Simulation summary

Compound & Symmetry & Method & Result \\
\hline
NiPdPtGa & F-43m & DFT-r2SCAN & electrons per atom (filled shells, Ni 3d) 8.9; band centre from the Fermi level (filled shells, Ni 3d) -1.37 eV; electrons per atom (filled shells, Pd 4d) 9.3; band centre from the Fermi level (filled shells, Pd 4d) -3.47 eV; electrons per atom (filled shells, Pt 5d) 9.0; band centre from the Fermi level (filled shells, Pt 5d) -3.78 eV \\
A15 Mo3Pt & Pm-3n & DFT-r2SCAN & electrons per atom (filled shells, Mo 4d) 5.2; band centre from the Fermi level (filled shells, Mo 4d) -2.70 eV; electrons per atom (filled shells, Pt 5d) 8.7; band centre from the Fermi level (filled shells, Pt 5d) -4.42 eV \\
Mn3Pd2Te8 & C2/m, #12 & r2SCAN+rVV10 & electrons per atom (filled shells, Mn 3d) 5.5; band centre from the Fermi level (filled shells, Mn 3d) -3.47 eV; electrons per atom (filled shells, Pd 4d) 9.2; band centre from the Fermi level (filled shells, Pd 4d) -3.48 eV; electrons per atom (filled shells, Te 5s) 1.9; band centre from the Fermi level (filled shells, Te 5s) -11.51 eV \\
MgGa2GeN4 & I-42m, #121 & DFT-r2SCAN & electrons per atom (filled shells, Ge 4p) 1.2; band centre from the valence band top (filled shells, Ge 4p) -3.72 eV; electrons per atom (filled shells, N 2p) 4.4; band centre from the valence band top (filled shells, N 2p) -2.46 eV \\
ZrCo4In & F-43m, #216 & DFT-r2SCAN & electrons per atom (filled shells, Zr 4d) 3.3; band centre from the Fermi level (filled shells, Zr 4d) -2.68 eV; electrons per atom (filled shells, Co 3d) 7.7; band centre from the Fermi level (filled shells, Co 3d) -2.74 eV; electrons per atom (filled shells, In 5s) 1.2; band centre from the Fermi level (filled shells, In 5s) -6.94 eV \\
Zr3Zn2Ga & Cmmm, #65 & DFT-r2SCAN & electrons per atom (filled shells, Ga 4p) 2.6; band centre from the Fermi level (filled shells, Ga 4p) -2.47 eV \\
La2RuGe & P21/m & DFT-r2SCAN & electrons per atom (filled shells, Ge 4s) 1.4; band centre from the Fermi level (filled shells, Ge 4s) -8.49 eV; electrons per atom (filled shells, Ge 4p) 2.8; band centre from the Fermi level (filled shells, Ge 4p) -2.45 eV \\
Ta3VFe2 & P4/mmm, #123 & DFT-r2SCAN & electrons per atom (filled shells, Ta 5d) 4.1; band centre from the Fermi level (filled shells, Ta 5d) -2.56 eV; electrons per atom (filled shells, V 3d) 3.9; band centre from the Fermi level (filled shells, V 3d) -1.55 eV; electrons per atom (filled shells, Fe 3d) 6.9; band centre from the Fermi level (filled shells, Fe 3d) -2.21 eV \\
BaCu6Ge2 & P4/mmm, #123 & DFT-r2SCAN & electrons per atom (filled shells, Ge 4p) 3.6; band centre from the Fermi level (filled shells, Ge 4p) -2.59 eV \\
SnAs2Te4 & R-3m, #166 & r2SCAN+rVV10 & electrons per atom (filled shells, As 4p) 3.0; band centre from the valence band top (filled shells, As 4p) -4.34 eV; electrons per atom (filled shells, Te 5s) 1.9; band centre from the valence band top (filled shells, Te 5s) -11.44 eV; electrons per atom (filled shells, Te 5p) 4.1; band centre from the valence band top (filled shells, Te 5p) -3.06 eV \\
HgIn2Se4 & I-4 & r2SCAN+rVV10 & electrons per atom (filled shells, Hg 5d) 10; band centre from the valence band top (filled shells, Hg 5d) -6.34 eV; electrons per atom (filled shells, In 5s) 1.0; band centre from the valence band top (filled shells, In 5s) -5.85 eV; electrons per atom (filled shells, In 5p) 1.6; electrons per atom (filled shells, Se 4p) 4.6 \\
Hg3As2Br2 & P-1, #2 & r2SCAN+rVV10 & electrons per atom (filled shells, Hg 5d) 9.9; band centre from the valence band top (filled shells, Hg 5d) -6.82 eV; electrons per atom (filled shells, As 4s) 1.8; band centre from the valence band top (filled shells, As 4s) -10.46 eV; electrons per atom (filled shells, As 4p) 3.7; band centre from the valence band top (filled shells, As 4p) -2.74 eV \\
C5H9CuNO5 & P-1, #2 & r2SCAN+rVV10 & electrons per atom (filled shells, N 2p) 2.9; band centre from the valence band top (filled shells, N 2p) -4.48 eV; electrons per atom (filled shells, H 1s) 0.7; band centre from the valence band top (filled shells, H 1s) -5.54 eV; electrons per atom (filled shells, Cu 3d) 9.3; band centre from the valence band top (filled shells, Cu 3d) -2.14 eV \\
TiFeCo2Ir2Ga2 & P-4m2 & DFT-r2SCAN & electrons per atom (filled shells, Ir 5d) 8.1; band centre from the Fermi level (filled shells, Ir 5d) -3.58 eV; electrons per atom (filled shells, Ga 4s) 1.2; band centre from the Fermi level (filled shells, Ga 4s) -8.08 eV; electrons per atom (filled shells, Ga 4p) 2.6; band centre from the Fermi level (filled shells, Ga 4p) -4.34 eV \\
Pb8Zn(BO3)6 & R-3, #148 & DFT-r2SCAN & electrons per atom (filled shells, B 2p) 1.0; band centre from the valence band top (filled shells, B 2p) -4.61 eV; electrons per atom (filled shells, O 2p) 4.9; band centre from the valence band top (filled shells, O 2p) -3.00 eV \\
Sr2Pt3Zn4Ga & P-4m2, #115 & DFT-r2SCAN & electrons per atom (filled shells, Pt 5d) 9.4; band centre from the Fermi level (filled shells, Pt 5d) -3.03 eV; electrons per atom (filled shells, Zn 3d) 10; band centre from the Fermi level (filled shells, Zn 3d) -7.29 eV; electrons per atom (filled shells, Ga 4s) 1.6; band centre from the Fermi level (filled shells, Ga 4s) -6.24 eV \\